DFT results

According to B3LYP-D4/C-PCM with 12 explicit outer waters, [Bi(C₃H₄N₂)(OH)(H₂O)₅]2+ in water (pentagonal bipyramidal, singlet, ligand bound by 1 ring N, protonated at ring N; ligand, in any protonation state: imidazole) has a mean coordination bond length ⟨Bi–N(ring)⟩ of 2.397 angstrom, an average Bi–O distance to the hydroxo ligands of 2.182 angstrom, a mean Bi–O(H2O) bond length of 2.627 angstrom, a number of solute–H···OH₂ hydrogen bonds to the outer waters of 11 and a number of hydrogen bonds accepted from outer-sphere water molecules of 6.

At the scalar-relativistic r2SCAN level, a pair of neutral S and Ir atoms in vacuum (spin treatment: unrestricted, state: lowest found) shows a ⟨S**2⟩ at r = 1.3 Å of 0.76, a ⟨S**2⟩ at r = 1.4 Å of 0.76, a ⟨S**2⟩ at r = 1.5 Å of 0.76, a ⟨S**2⟩ at r = 1.6 Å of 0.77, a ⟨S**2⟩ at r = 1.8 Å of 3.78 and a ⟨S**2⟩ at r = 2 Å of 3.78.

At the HSE06-D3//r2SCAN+rVV10 level, acetic acid adsorbed on bare amorphous InGaZnO4 (undissociated, 0.86 molecules/nm²) (remark: not checked against measurements; one small patch, and a learned potential made the glass; at best metastable, as a reacted form is lower in r2SCAN+rVV10) shows an adsorption energy (negative if bound) of -1.71 eV.

According to rev-vdW-DF2, surface decomposition of CH₂CHCH* to CHCHCH* + H* on the Al termination of RuAl(100) (remark: this method missed its lab check) has an ETS − EIS, with the adsorbed reactant as initial state of 1.37 eV.

According to RPBE, substitutional Si (Si_Al) in Al (Fm3̄m, no. 225) (remark: the same calculation in PBEsol missed its lab check) has a relaxation volume of -2.4 Å3, a slope of the defect formation energy versus biaxial strain in the (111) plane (tensile positive) of 12 meV/% and a strain derivative of the defect formation energy under uniaxial tension along [100] of 3 meV/%.

According to HSE06-D3(BJ)//r2SCAN+rVV10, the reaction CH3* + H* → CH4(g) (recombinative desorption) at the two atoms of one dimer (Si-CH3 and Ge-H) on otherwise chlorine-terminated Si(001)-2×1 surface (A_cell = 2.36 nm²) (remark: r2SCAN+rVV10 missed its lab check on barriers; a higher saddle may lie on the way; other bonds change too; the surface rearranged as it relaxed) has a reaction barrier of 2.44 eV and a reverse activation energy relative to the adsorbed products of 1.02 eV.

According to ωB97M-V//ωB97X-D3(BJ), the gas-phase dissociation CClBrI2⁻ → CBrI2⁻ + Cl (remark: not checked against measurements) has a 0 K dissociation energy of 2.36 eV.

According to r2SCAN+rVV10, wurtzite ZnO with Cd on 33.3% of the cation sites (stress-free, one quasi-random Zn32Cd16O48 cell) (remark: not checked against measurements) has an open-circuit LA velocity along c, vL^D of 5.64 km s⁻¹.

At the r2SCAN+rVV10 level, ytterbium-doped HfO₂ in the polar Pca2_1 phase, Yb on 6.25% of cation sites with compensating V_O on 1.56% of O sites (fully relaxed, one Hf₃₀Yb₂O₆₃ special quasirandom structure (SQS), single-domain, x_1 along the long axis and x_3 along P, with P referenced to fluorite) (remark: not checked against measurements) shows a piezoelectric strain constant d33 of -2.0 pm/V, a piezoelectric strain constant d31 of -1.9 pm/V, a piezoelectric strain constant d32 of -2.0 pm/V, a piezoelectric strain constant d15 of -2.0 pm/V, a piezoelectric strain constant d24 of 6.6 pm/V and a d33,f (clamped film, along c) of -3.27 pm/V.

At the scalar-relativistic MP2 level, a pair of neutral Na and Ru atoms in vacuum (head-on approach along the lowest potential curve found, at the stated c.m. energy) (remark: not checked against measurements) shows a turning-point distance for a collision energy of 1 eV of 1.954 angstrom, a turning-point distance for a collision energy of 3 eV of 1.770 angstrom, a turning-point distance for a collision energy of 10 eV of 1.484 angstrom, a turning-point distance for a collision energy of 30 eV of 1.230 angstrom, a turning-point distance for a collision energy of 100 eV of 0.955 angstrom and a turning-point distance for a collision energy of 300 eV of 0.708 angstrom.

At the DD-r2SCAN level, interstitial Co in 4H-SiC (P63mc) (net spin 2 μB at charge +1 and 1 μB at charge 0, in a metastable form at charge 0) (remark: one charge is never the lowest (negative U); such values missed their lab check) shows a Franck–Condon relaxation energy in charge state +1 after a vertical transition from charge state 0 of 1.14 eV.

At the rev-vdW-DF2 level, an ordered monolayer of the thiol C6H6S (R-SH → RS* + ½ H2, R = phenyl) on Pt(111) (clean surface) (molecules packed at 3.75 per nm², 1 to a cell) (remark: this kind of calculation missed its lab check; such changes were mostly too negative) shows a work function shift ΔΦ on coating of -1.97 eV.